Relaxed structures from a DFT study of Be on B's site next to Mg on B's site in BN (F-43m)

They can include metastable forms and reference structures, such as a clean host or a free molecule. Learned potentials proposed many of the starting structures, and made any amorphous part.

A periodic cell (B126BeMgN128, net moment 2 μB), relaxed in DD-r2SCAN (22.4% exact exchange):
256
Lattice="-7.1836 7.1836 7.1836 7.1836 -7.1836 7.1836 7.1836 7.1836 -7.1836" pbc="T T T"
N 6.291 8.073 -6.281
B 5.387 7.18 -5.386
N 4.489 4.495 -4.485
N 6.283 6.284 -4.491
N 4.49 8.073 -4.481
B 3.592 3.6 -3.585
B 5.386 5.39 -3.59
B 8.953 5.358 -3.628
B 3.591 7.181 -3.589
B 7.178 7.183 -3.597
B 5.386 8.975 -3.588
N 9.762 4.394 -2.817
N 4.49 2.697 -2.692
N 2.694 4.493 -2.692
N 6.285 4.491 -2.694
N 4.489 6.286 -2.691
N 8.076 6.286 -2.694
N 2.694 8.082 -2.695
N 6.283 8.081 -2.692
B 3.593 1.797 -1.796
B 10.778 1.798 -1.797
B 1.799 3.591 -1.792
B 5.388 3.595 -1.797
B 8.968 3.576 -1.825
B 3.59 5.39 -1.795
B 7.178 5.39 -1.795
B 5.383 7.185 -1.795
B 3.589 8.979 -1.798
B 1.798 10.777 -1.798
N 11.677 0.897 -0.897
N 2.698 2.692 -0.899
N 6.286 2.697 -0.902
N 9.885 2.697 -0.902
N 0.913 4.475 -0.893
N 4.49 4.493 -0.9
N 8.08 4.497 -0.898
N 2.694 6.284 -0.898
N 6.282 6.29 -0.895
N 4.488 8.081 -0.899
N 2.692 9.876 -0.901
B 1.8 1.792 -0.003
B 5.39 1.802 -0.009
B 8.988 1.8 -0.007
B 12.581 1.784 0.009
B 0.018 3.579 0.014
B 3.593 3.596 -0.005
B 7.183 3.592 -0.002
B 1.799 5.383 0.005
B 5.384 5.39 0.001
B 8.936 5.379 0.047
B 0.003 7.159 0.008
B 3.588 7.18 -0.003
B 7.159 7.193 0.012
B 1.79 8.972 -0.007
B 5.379 8.982 -0.003
B 3.589 10.773 -0.006
B 1.793 12.568 -0.006
N 11.673 -0.898 0.898
N 2.694 0.899 0.889
N 6.295 0.906 0.882
N 9.884 0.898 0.893
N 0.91 2.684 0.906
N 4.491 2.704 0.885
N 8.088 2.7 0.891
N 11.682 2.661 0.933
N 2.699 4.487 0.901
N 6.284 4.495 0.896
N 0.914 6.28 0.915
N 4.488 6.285 0.899
N 8.046 6.301 0.934
N -0.901 8.076 0.902
N 2.693 8.074 0.891
N 6.275 8.088 0.904
N 0.891 9.87 0.889
N 4.487 9.874 0.891
N 2.69 11.67 0.889
N 0.893 13.466 0.889
N -0.857 4.468 0.953
B 10.775 -1.793 1.798
B 1.789 -0.002 1.781
B 5.402 0.011 1.765
B 8.99 0.004 1.785
B 0.004 1.791 1.799
B 3.591 1.813 1.772
B 7.193 1.804 1.785
B 10.782 1.784 1.806
B -1.782 3.578 1.815
B 1.802 3.59 1.801
B 5.388 3.599 1.789
B 8.982 3.591 1.798
B 0.02 5.379 1.817
B 3.592 5.386 1.799
B 7.165 5.383 1.814
B -1.791 7.183 1.802
B 1.8 7.177 1.798
B 5.379 7.184 1.802
B -0.005 8.973 1.792
B 3.586 8.969 1.784
B 1.786 10.765 1.781
B -0.014 12.566 1.78
N 6.326 -0.887 2.643
N 4.5 0.936 2.643
N 8.083 -2.691 2.692
N 2.684 -0.899 2.667
N 9.879 -0.897 2.693
N 0.899 0.894 2.694
N 8.102 0.905 2.673
N -0.892 2.684 2.708
N 2.697 2.692 2.694
N 6.292 2.712 2.674
N 9.882 2.696 2.694
N -2.692 4.489 2.698
N 0.912 4.486 2.71
N 4.49 4.488 2.695
N 8.081 4.493 2.695
N -0.895 6.283 2.701
N 2.699 6.284 2.699
N 6.277 6.286 2.703
N -2.696 8.085 2.701
N 0.895 8.075 2.692
N 4.487 8.081 2.694
N -0.905 9.875 2.692
N 2.688 9.853 2.666
N 0.866 11.669 2.66
B 5.43 -1.8 3.521
B 3.591 0.035 3.511
B 7.183 -3.588 3.595
B 8.978 -1.791 3.594
B 7.205 0.019 3.573
B 1.794 1.797 3.588
B 5.408 1.812 3.574
B 8.986 1.8 3.588
B -3.591 3.593 3.592
B 0.004 3.59 3.596
B 3.595 3.588 3.596
B 7.187 3.595 3.59
B -1.794 5.388 3.593
B 1.803 5.386 3.598
B 5.383 5.385 3.598
B -3.593 7.187 3.596
B 0 7.181 3.592
B 3.592 7.183 3.594
B 7.175 7.185 3.602
B -1.797 8.98 3.594
B 1.79 8.97 3.584
B 5.383 8.983 3.596
B -0.01 10.769 3.583
B 3.569 10.757 3.569
N 4.65 -0.736 4.219
N 6.344 0.954 4.412
N 4.487 -4.488 4.493
N 8.082 -4.489 4.493
N 6.285 -2.689 4.489
N 8.083 -0.895 4.487
N 2.695 0.893 4.489
N -2.695 2.694 4.49
N 0.898 2.693 4.492
N 4.491 2.69 4.49
N 8.092 2.704 4.485
N -4.489 4.492 4.489
N -0.897 4.489 4.49
N 2.697 4.488 4.494
N 6.284 4.488 4.49
N -2.695 6.286 4.49
N 0.901 6.285 4.491
N 4.489 6.285 4.492
N 8.079 6.285 4.492
N -4.49 8.083 4.492
N -0.903 8.077 4.49
N 2.694 8.081 4.488
N 6.284 8.081 4.493
N 0.875 9.856 4.484
B 5.413 -3.614 5.419
B 7.188 -1.797 5.407
Mg 3.642 -1.697 5.411
B 1.747 0.041 5.377
Be 5.441 0.038 5.433
B 8.976 -0.001 5.386
B -0.018 1.812 5.381
B 3.59 1.8 5.408
B 7.189 1.798 5.375
B -1.801 3.595 5.384
B 1.794 3.597 5.391
B 5.386 3.586 5.388
B -3.592 5.388 5.385
B 0.001 5.39 5.386
B 3.593 5.386 5.389
B 7.181 5.385 5.388
B -5.386 7.181 5.389
B -1.797 7.183 5.385
B 1.799 7.185 5.385
B 5.387 7.183 5.39
B -0.006 8.972 5.382
N 6.319 -4.52 6.293
N 6.335 -0.96 6.345
N 0.865 0.93 6.301
N 4.43 0.94 6.344
N 8.079 0.892 6.282
N -0.905 2.699 6.285
N 2.679 2.705 6.291
N 6.28 2.689 6.283
N -2.695 4.49 6.282
N 0.896 4.493 6.283
N 4.487 4.488 6.286
N 8.079 4.487 6.283
N -4.489 6.284 6.283
N -0.896 6.287 6.281
N 2.698 6.286 6.283
N 6.284 6.284 6.284
N -6.278 8.073 6.285
N -2.693 8.083 6.282
N 0.902 8.083 6.281
N 4.631 -2.823 6.433
N 2.494 -0.705 6.486
B 3.63 -3.619 7.209
B 5.448 -1.841 7.228
B 3.598 0.061 7.248
B 1.782 1.822 7.198
B 5.373 1.797 7.194
B -0.004 3.598 7.18
B 3.589 3.597 7.189
B 7.177 3.585 7.177
B -1.794 5.388 7.176
B 1.801 5.391 7.178
B 5.384 5.386 7.18
B -3.591 7.184 7.177
B 0.008 7.187 7.173
B 3.596 7.185 7.181
B 7.184 7.179 7.181
N 2.696 -2.689 8.087
N 4.488 -0.898 8.096
N 2.662 0.932 8.132
N 0.888 2.705 8.089
N 4.485 2.707 8.098
N -0.896 4.49 8.073
N 2.693 4.494 8.084
N 6.276 4.489 8.073
N -2.691 6.288 8.071
N 0.91 6.288 8.067
B 3.594 -1.793 8.987
B 1.78 0.012 9.011
B -0.008 1.802 8.987
B 3.595 1.818 9.005
B -1.798 3.586 8.969
B 1.795 3.601 8.986
B 5.383 3.597 8.982
B -3.593 5.384 8.963
B 0.019 5.388 8.956
N 2.689 -0.894 9.885
N 0.886 0.905 9.892
N -0.902 2.697 9.879
N 2.69 2.704 9.889
N -2.694 4.483 9.855
B 1.794 -1.794 10.78
B 1.793 1.803 10.785
B 0.01 1.785 12.577

A periodic cell (B126BeMgN128, charge -1, net moment 1 μB), relaxed in DD-r2SCAN (22.4% exact exchange):
256
Lattice="-7.1836 7.1836 7.1836 7.1836 -7.1836 7.1836 7.1836 7.1836 -7.1836" pbc="T T T"
N 8.09 6.275 -6.271
N 6.29 8.067 -6.271
B 7.182 5.383 -5.382
B 5.391 7.183 -5.385
N 4.491 4.491 -4.49
N 8.073 4.49 -4.487
N 6.283 6.284 -4.485
N 4.492 8.086 -4.49
B 7.176 3.593 -3.59
B 10.704 3.63 -3.597
B 5.385 5.389 -3.59
B 8.957 5.406 -3.59
B 3.597 7.192 -3.594
B 7.177 7.188 -3.589
N 4.489 2.693 -2.694
N 8.07 2.697 -2.69
N 2.699 4.492 -2.697
N 6.281 4.491 -2.692
N 9.827 4.529 -2.681
N 4.489 6.288 -2.694
N 8.067 6.297 -2.69
N 2.697 8.087 -2.695
N 2.703 11.663 -2.692
N 11.398 2.858 -2.529
B 3.59 1.794 -1.794
B 7.176 1.797 -1.794
B 10.704 1.79 -1.757
B 5.382 3.59 -1.797
B 8.949 3.605 -1.782
B 3.589 5.385 -1.8
B 7.172 5.396 -1.791
B 5.383 7.186 -1.794
B 3.592 8.98 -1.796
B 1.799 10.77 -1.793
N 0.952 0.874 -0.855
N 4.491 0.897 -0.896
N 8.073 0.9 -0.897
N 11.672 0.901 -0.897
N 2.699 2.69 -0.895
N 6.281 2.695 -0.896
N 9.827 2.706 -0.858
N 4.488 4.483 -0.904
N 8.064 4.5 -0.888
N 2.688 6.281 -0.907
N 6.279 6.289 -0.896
N 4.486 8.081 -0.899
N 2.692 9.874 -0.899
N 0.904 11.662 -0.89
B 0.015 -0.014 0.018
B 3.598 -0.004 0.008
B 7.182 0.005 -0.004
B 10.779 0.003 -0.002
B 1.815 1.785 0.019
B 5.385 1.797 0.002
B 8.957 1.797 0.019
B 0.004 3.567 -0.002
B 3.589 3.587 -0.002
B 7.172 3.596 0.009
B 1.787 5.378 -0.009
B 5.378 5.381 -0.006
B 8.966 5.4 0.013
B 3.58 7.175 -0.011
B 1.78 8.972 -0.013
B -0.002 10.77 0.003
B 3.595 10.77 0.004
N 4.493 -0.897 0.899
N 8.09 -0.884 0.887
N 11.676 -0.897 0.899
N 2.709 0.893 0.914
N 6.283 0.902 0.897
N 9.876 0.903 0.898
N 0.913 2.687 0.914
N 4.489 2.693 0.901
N 8.067 2.697 0.91
N 2.688 4.481 0.894
N 6.279 4.491 0.902
N 9.855 4.499 0.92
N 0.885 6.277 0.89
N 4.481 6.26 0.873
N 8.071 6.294 0.907
N 2.657 8.075 0.865
N 0.889 9.874 0.895
N 4.49 9.875 0.895
N -0.899 11.663 0.908
N 2.695 11.668 0.902
B 3.596 -1.799 1.8
B 7.198 -1.778 1.782
B 10.782 -1.789 1.792
B 1.802 -0.003 1.804
B 5.391 0.002 1.795
B 8.985 0.008 1.793
B 0.003 1.791 1.799
B 3.597 1.793 1.804
B 7.177 1.798 1.801
B 10.777 1.802 1.793
B 1.795 3.584 1.799
B 5.383 3.593 1.799
B 8.968 3.597 1.807
B -0.01 5.379 1.789
B 3.58 5.376 1.788
B 7.174 5.396 1.806
B 1.779 7.171 1.784
B 5.354 7.172 1.785
B 3.563 8.947 1.77
B -0.006 8.976 1.794
B -1.797 10.772 1.799
B 1.785 10.772 1.791
N 4.349 7.966 2.579
N 4.488 -2.694 2.698
N 8.136 -2.651 2.671
N 2.692 -0.898 2.7
N 6.29 -0.884 2.679
N 9.893 -0.883 2.69
N 0.899 0.896 2.7
N 4.492 0.897 2.699
N 8.083 0.903 2.692
N -0.9 2.691 2.694
N 2.697 2.692 2.7
N 6.282 2.694 2.698
N 9.876 2.696 2.695
N -2.696 4.49 2.695
N 0.887 4.479 2.693
N 4.486 4.488 2.694
N 8.076 4.49 2.702
N -0.903 6.284 2.693
N 2.657 6.252 2.688
N 6.279 6.287 2.703
N -2.695 8.084 2.697
N 0.888 8.077 2.69
N -0.902 9.875 2.696
N 2.668 9.876 2.685
B 7.225 -3.542 3.548
B 10.774 -3.59 3.591
B 5.406 -1.796 3.592
B 8.999 -1.778 3.581
B 3.594 -0.003 3.598
B 7.187 0.002 3.588
B -1.796 1.798 3.591
B 1.797 1.795 3.595
B 5.387 1.795 3.594
B 8.98 1.798 3.592
B -3.589 3.589 3.593
B -0.005 3.588 3.589
B 3.592 3.591 3.592
B 7.181 3.593 3.597
B -1.799 5.387 3.591
B 1.78 5.374 3.585
B 5.386 5.391 3.594
B -3.594 7.185 3.596
B -0.006 7.181 3.589
B 3.563 7.157 3.56
B -1.8 8.98 3.593
B 1.781 8.977 3.59
N 6.342 -2.646 4.429
N 4.486 -0.897 4.495
N 8.096 -0.882 4.483
N -0.902 0.901 4.491
N 2.692 0.899 4.492
N 6.283 0.898 4.488
N -2.692 2.693 4.49
N 0.897 2.694 4.489
N 4.492 2.694 4.49
N 8.08 2.693 4.491
N -0.9 4.489 4.489
N 2.692 4.488 4.487
N 6.286 4.487 4.494
N -2.694 6.285 4.49
N 0.889 6.282 4.487
N 4.49 6.282 4.488
N -4.485 8.078 4.495
N -0.902 8.083 4.488
N 2.668 8.072 4.489
B 7.225 -5.432 5.439
Be 5.433 -3.552 5.428
B 8.976 -3.597 5.383
B 3.574 -1.777 5.411
B 7.188 -1.798 5.363
B 1.784 0.011 5.394
B 5.385 -0.005 5.388
B 8.979 0.002 5.38
B -0.003 1.8 5.39
B 3.595 1.797 5.386
B 7.179 1.793 5.384
B -1.795 3.591 5.389
B 1.799 3.594 5.383
B 5.388 3.592 5.388
B -3.586 5.381 5.391
B -0.002 5.39 5.382
B 3.595 5.391 5.383
B 7.194 5.375 5.4
B -5.369 7.169 5.403
B -1.797 7.186 5.385
B 1.785 7.178 5.385
B 5.425 7.155 5.416
N 6.342 -4.551 6.334
N 8.082 -2.7 6.28
N 4.413 -2.635 6.345
N 2.671 -0.877 6.295
N 6.28 -0.901 6.281
N 0.892 0.906 6.286
N 4.487 0.899 6.287
N 8.07 0.896 6.276
N -0.897 2.698 6.284
N 2.703 2.696 6.276
N 6.283 2.692 6.285
N -2.691 4.488 6.285
N 0.904 4.497 6.275
N 4.492 4.488 6.285
N 6.293 6.248 6.325
N -4.475 6.273 6.295
N -0.899 6.296 6.276
N 2.695 6.289 6.281
B 5.406 -5.388 7.184
B 3.574 -3.569 7.204
B 5.372 -1.792 7.188
B -0.01 0.01 7.192
B 3.585 0.008 7.191
B 7.174 -0.008 7.175
B -1.798 1.798 7.188
B 1.806 1.805 7.173
B 5.385 1.795 7.183
B 0.01 3.603 7.172
B 3.598 3.595 7.177
B -5.381 5.38 7.191
B -1.79 5.4 7.171
B 1.803 5.394 7.176
B 5.393 5.375 7.197
N 0.934 2.704 8.046
N -0.891 4.529 8.044
N 4.486 -4.485 8.083
N 6.28 -2.699 8.079
N 4.483 -0.885 8.095
N -0.904 0.907 8.084
N 2.692 0.904 8.084
N 6.281 0.896 8.08
N 4.49 2.694 8.081
N 2.708 4.498 8.07
B 5.385 -3.592 8.975
B 3.585 -1.789 8.988
B 1.788 0.009 8.989
B 5.382 0.003 8.983
B 0.024 1.836 8.96
B 3.59 1.8 8.981
B -1.759 3.62 8.951
B 1.815 3.607 8.965
N -0.754 2.848 9.735
N 2.692 -0.896 9.884
N 0.899 0.905 9.885
N 2.699 2.698 9.875
B 1.806 -1.807 10.785
B 0.024 -0.021 10.816
B 1.793 1.8 10.78
Mg -1.795 1.855 10.836
N 0.934 -0.934 11.684
N 0.909 2.691 11.671
N -0.754 0.755 11.828

A periodic cell (B126BeMgN128, charge -2), relaxed in DD-r2SCAN (22.4% exact exchange):
256
Lattice="-7.1836 7.1836 7.1836 7.1836 -7.1836 7.1836 7.1836 7.1836 -7.1836" pbc="T T T"
N 6.294 8.041 -6.246
B 7.185 5.378 -5.379
B 5.395 7.17 -5.376
N 4.49 4.49 -4.491
N 6.285 6.274 -4.477
N 4.493 8.083 -4.488
B 5.387 5.383 -3.587
B 8.975 5.385 -3.581
B 3.598 7.191 -3.596
B 7.182 7.179 -3.584
N 4.488 2.694 -2.693
N 6.281 4.488 -2.691
N 9.849 4.503 -2.687
N 4.489 6.286 -2.694
N 8.071 6.29 -2.688
N 2.703 8.093 -2.696
N 6.282 8.083 -2.692
N 2.696 11.668 -2.691
B 3.589 1.793 -1.794
B 5.384 3.59 -1.797
B 8.974 3.596 -1.791
B 3.588 5.385 -1.8
B 7.178 5.391 -1.79
B 1.806 7.195 -1.806
B 5.384 7.185 -1.793
B 3.594 8.982 -1.796
B 1.797 10.772 -1.793
N 4.49 0.896 -0.897
N 2.698 2.688 -0.894
N 6.281 2.696 -0.899
N 9.849 2.7 -0.884
N 4.487 4.484 -0.903
N 8.068 4.497 -0.89
N 2.691 6.282 -0.906
N 6.279 6.288 -0.896
N 4.486 8.08 -0.899
N 2.692 9.874 -0.899
N 0.9 11.666 -0.894
B 7.185 0.007 -0.009
B 1.813 1.778 0.015
B 5.387 1.8 -0.003
B 8.975 1.806 -0.002
B 0.024 3.547 0.023
B 3.588 3.587 -0.002
B 7.178 3.597 0.004
B 1.786 5.377 -0.01
B 5.378 5.383 -0.004
B 8.959 5.402 0.015
B 3.582 7.174 -0.007
B 7.17 7.195 0.01
B 1.785 8.971 -0.008
B 5.383 8.98 0.009
B 3.595 10.767 0.008
B 1.804 12.56 0.007
B 0.015 14.347 0.015
N 2.709 0.887 0.911
N 6.285 0.91 0.887
N 9.88 0.905 0.893
N 0.936 2.682 0.938
N 4.489 2.693 0.899
N 8.071 2.699 0.903
N 2.691 4.481 0.895
N 6.279 4.491 0.901
N 9.836 4.5 0.937
N 0.885 6.275 0.888
N 4.482 6.263 0.876
N 8.065 6.297 0.91
N 2.669 8.069 0.874
N 6.277 8.086 0.899
N 0.881 9.873 0.885
N 4.487 9.872 0.896
N -0.9 11.667 0.902
N 2.694 11.666 0.899
N 0.908 13.453 0.912
B 1.805 -0.011 1.807
B 5.395 0.011 1.783
B 8.988 0.01 1.785
B 0.01 1.782 1.809
B 3.598 1.791 1.804
B 7.182 1.803 1.792
B 10.78 1.803 1.789
B 1.806 3.581 1.808
B 5.384 3.594 1.798
B 8.962 3.601 1.81
B -0.011 5.377 1.788
B 3.582 5.38 1.788
B 7.17 5.397 1.808
B -1.807 7.194 1.807
B 1.782 7.171 1.784
B 5.357 7.177 1.79
B -0.009 8.973 1.789
B 3.577 8.951 1.788
B -1.797 10.773 1.796
B 1.781 10.762 1.785
N 4.424 8.004 2.617
N 2.696 -0.904 2.702
N 6.294 -0.859 2.654
N 9.892 -0.885 2.684
N 0.904 0.889 2.707
N 4.493 0.899 2.696
N 8.088 0.91 2.685
N -0.898 2.689 2.697
N 2.703 2.691 2.706
N 6.282 2.695 2.696
N 9.875 2.698 2.696
N 0.891 4.48 2.694
N 4.486 4.488 2.693
N 8.068 4.491 2.707
N -0.906 6.282 2.694
N 2.669 6.261 2.682
N 6.277 6.286 2.699
N -2.698 8.091 2.704
N 0.879 8.07 2.683
N -0.903 9.875 2.694
N 2.642 9.867 2.652
N 0.89 11.669 2.696
B 10.772 -3.59 3.59
B 5.423 -1.776 3.564
B 8.996 -1.782 3.575
B 3.596 -0.008 3.599
B 7.193 0.012 3.578
B -1.796 1.796 3.591
B 1.8 1.792 3.599
B 5.388 1.795 3.592
B 8.983 1.802 3.589
B -3.592 3.592 3.592
B -0.004 3.587 3.59
B 3.594 3.591 3.595
B 7.177 3.595 3.598
B -1.801 5.385 3.59
B 1.785 5.379 3.584
B 5.383 5.396 3.594
B 8.975 5.387 3.603
B -3.597 7.188 3.599
B -0.009 7.176 3.587
B 3.577 7.175 3.565
B -1.8 8.982 3.595
B 1.781 8.966 3.579
Be 5.36 8.955 3.568
B 3.548 10.733 3.584
B -0.002 10.772 3.593
N 6.438 -2.543 4.336
N 4.265 9.771 4.384
N 8.09 -4.488 4.492
N 9.881 -2.691 4.484
N 4.49 -0.895 4.494
N 8.12 -0.859 4.478
N 2.692 0.899 4.494
N 6.286 0.9 4.485
N -2.693 2.695 4.49
N 0.896 2.693 4.491
N 4.491 2.694 4.491
N 8.08 2.694 4.49
N -0.903 4.486 4.489
N 2.692 4.488 4.488
N 6.283 4.489 4.494
N -2.695 6.284 4.491
N 0.881 6.272 4.486
N 4.487 6.283 4.486
N 8.095 6.27 4.499
N 2.642 8.039 4.48
N -4.487 8.079 4.495
N -0.903 8.081 4.488
N 0.888 9.875 4.488
B 7.208 -1.774 5.344
B 3.548 8.971 5.346
Mg 5.396 -3.614 5.367
B 8.973 -3.597 5.383
B 3.56 -1.775 5.423
B 1.778 0.014 5.398
B 5.384 -0.006 5.386
B -0.007 1.801 5.392
B 3.591 1.795 5.389
B 7.18 1.793 5.384
B -1.797 3.59 5.39
B 1.797 3.594 5.385
B 5.387 3.593 5.387
B -3.587 5.379 5.393
B -0.005 5.384 5.383
B 3.595 5.395 5.38
B 7.186 5.386 5.395
B -5.372 7.164 5.4
B -1.797 7.183 5.386
B 1.781 7.172 5.375
B 5.404 7.191 5.388
B -0.002 8.98 5.385
N 8.083 -2.701 6.279
N 2.652 -0.86 6.297
N 6.278 -0.897 6.279
N 0.884 0.91 6.288
N 4.484 0.9 6.288
N 8.075 0.897 6.277
N -0.901 2.697 6.285
N 2.696 2.696 6.281
N 6.281 2.692 6.282
N -2.691 4.485 6.286
N 0.9 4.493 6.279
N 4.493 4.489 6.282
N -4.474 6.269 6.292
N -0.9 6.289 6.28
N 2.694 6.286 6.279
N 6.292 6.268 6.303
N -6.232 8.037 6.31
N 0.89 8.083 6.282
N 4.492 8.079 6.284
N 6.438 -4.644 6.437
N 4.344 -2.555 6.426
B 5.423 -5.417 7.204
B 3.56 -3.557 7.205
B 5.345 -1.777 7.204
B 3.576 0.013 7.195
B 7.172 -0.009 7.174
B 1.792 1.806 7.184
B 5.383 1.794 7.182
B 0.002 3.598 7.182
B 3.597 3.596 7.176
B 7.178 3.586 7.181
B -1.791 5.389 7.182
B 1.804 5.394 7.173
B 5.393 5.386 7.186
B -3.584 7.174 7.19
B 3.601 7.193 7.171
N 4.49 -4.487 8.085
N 6.278 -2.702 8.083
N 4.478 -0.863 8.117
N 2.685 0.91 8.089
N 6.278 0.897 8.079
N 0.911 2.702 8.066
N 4.489 2.695 8.08
N -0.892 4.506 8.065
N 2.709 4.495 8.066
N -2.69 6.285 8.081
N 0.908 6.299 8.066
N 4.494 6.284 8.081
B 5.384 -3.594 8.974
B 3.576 -1.785 8.993
B 1.781 0.012 8.993
B -0.007 1.823 8.988
B 3.586 1.802 8.984
B -1.779 3.591 8.988
B 1.812 3.604 8.961
B -3.583 5.375 8.99
B 0.015 5.402 8.96
B 3.599 5.393 8.971
N -0.846 2.753 9.83
N 0.952 4.514 9.834
N 4.484 -2.693 9.881
N 2.685 -0.891 9.89
N 0.894 0.905 9.886
N 2.697 2.699 9.875
N -2.691 4.487 9.876
B 0.03 3.632 10.727
B -0.007 0.008 10.803
B 1.786 1.802 10.782
N -0.846 0.85 11.734
B 0.03 1.746 12.612
